DFT results

With DFT-PBEsol, we obtain for a (100)-oriented slab of Al2Au2Zr (ca. 8 Å thick, outermost aluminum exchanged for indium) a mean distance to the closest neighbouring atom of 2.641 angstrom and a thickness t measured between outermost atomic centres of 8.137 angstrom. With hybrid DFT (HSE06), we obtain for Zr on the Al site (site 1 of 2) in strontium dialuminate (C2/c, #15) (site fraction 1/8) a ΔE_sub of 1.34 eV.